Simulation summary

r²SCAN run on magnesium gallium telluride MgGa₂Te₄ in Pc, No. 7, (1 1 0) surface finished: surface energy = 0.38 J/m2
r²SCAN run on Be6 Mg4 O25 P6(1 1 1) slab in P23, No. 195 finished: surface energy = 0.88 J/m2
r²SCAN run on hafnium titanium niobium carbide HfTiNb₂C₄ in I4̄m2, No. 119 finished: calculated band gap = 0.00 eV
r2SCAN+rVV10 run on gallium sulfide GaS in P4₂/m, No. 84 (remark: or more) finished: hole mass in the heaviest direction = 50 mₑ
r²SCAN run on Lu-Co-Ru-Ga compound Lu₂CoRuGa₂ in Pmc2₁, No. 26 finished: formation energy = -0.53 eV/atom
r²SCAN run on silver gold fluoride Ag₂AuF in R3m, No. 160 finished: density = 11.56 g/cm³, energy above competing phases = 107 meV/atom
r²SCAN run on Li-Ni compound Li₃Ni₂ in R3̄m, No. 166 finished: formation energy = 0.09 eV/atom
r²SCAN run on zirconium tantalum carbide Zr₃TaC₄ in C2/m, No. 12, (1 0 1) surface finished: surface energy = 1.64 J/m2
r2SCAN+rVV10 run on Ba-Mn-Cu-Ga compound Ba₄MnCu₄Ga in P2/m, No. 10 finished: volume = 31.0 Å³/atom
LDA run on radium barium oxide RaBa₃O₄ in Pm3̄m, No. 221 finished: bulk modulus = 83 GPa
r2SCAN, without spin-orbit coupling, averaged at 300 K, over all directions run on Ag2 Cu1 O4 P1 in P1, No. 1 finished: mean hole mass = 3.23 mₑ
LDA run on KNaCaY2ZrSb2SeCl2 in P4/nmm finished: density = 4.54 g/cm³, energy above competing phases = 62 meV/atom, states at Fermi level = 0.38 per eV per atom
r²SCAN run on titanium aluminum tin nitride Ti₁₈Al₅Sn₇N₉ in P1, No. 1 finished: shear modulus = 98 GPa, Young's modulus = 241 GPa
r²SCAN run on zirconium platinum germanide ZrPtGe in P6̄m2, No. 187 finished: magnetic moment = 0.00 μB/atom
r²SCAN run on hafnium molybdenum germanide Hf₄MoGe₃ in I4/mcm, No. 140, (3 2 1) surface finished: work function = 4.04 eV
r2SCANh run on Hg1 S2 Se2 W2 in P3̄m1, No. 164 finished: volume = 21.4 Å³/atom
r2SCAN+U run on Ni17V12O48 in C2/m finished: shear modulus = 61 GPa, Young's modulus = 158 GPa
HSE06 run on mercury tantalum oxide Hg₂Ta₂O₇ in Fd3̄m, No. 227 finished: formation energy = -2.00 eV/atom
r²SCAN run on Ho-Sc-Ni compound Ho₂ScNi₂ in R3̄, No. 148 finished: shear modulus = 9 GPa, Young's modulus = 25 GPa
PBEsol run on Na2AgSbO4 in P2/c finished: formation energy = -1.37 eV/atom
r2SCAN+U run on sodium molybdenum oxide Na₂MoO₃ in P1̄, No. 2 finished: density = 4.49 g/cm³, energy above competing phases = 3 meV/atom
r2SCAN+rVV10 run on NaNbTe2 in P21/m, (10-1) surface finished: work function = 4.26 eV
r2SCAN+rVV10 run on Er2RhAs2 in P63/mmc, (11-28) surface finished: surface energy = 1.29 J/m2
r²SCAN run on Y-Rh compound YRh₂ in Fd3̄m, No. 227, (2 1 1) surface finished: work function = 3.80 eV
r²SCAN run on Au1 O6 Sb1 Te1 in C2, No. 5 finished: bulk modulus = 60 GPa
HSE06+D3 run on TbH2Cl in R-3m finished: density = 5.84 g/cm³, energy above competing phases = -18 meV/atom
r2SCAN+rVV10 run on Ra2CdO3 in Cmc21, (100) surface finished: semilocal ionisation energy = 2.75 eV, semilocal electron affinity = 1.36 eV
r2SCAN+rVV10 run on sodium arsenide Na₃As in Fm3̄m, No. 225, (3 3 1) surface finished: surface energy = 0.49 J/m2
r²SCAN run on Co-Cu-Al compound Co₂CuAl in I4/mmm, No. 139 finished: density = 7.36 g/cm³, cohesive energy = 4.35 eV/atom, states at Fermi level = 0.458 per eV per atom
r²SCAN run on Ba3 O12 Sc2 Te2(1 0 2) slab in P4₂/mcm, No. 132 finished: surface energy = 1.20 J/m2
HSE06, as a correction to r2SCAN+rVV10 run on H2 In1 O4 Tl1(1 0 1̄) slab in P2₁/c, No. 14 (remark: about 1.0 eV less on a face of like energy) finished: ionisation energy by HSE06 at the most stable face = 7.67 eV, electron affinity by HSE06 = 5.75 eV
r²SCAN run on Zr-Zn-Al compound ZrZn₂Al in P4/mmm, No. 123 finished: formation energy = -0.43 eV/atom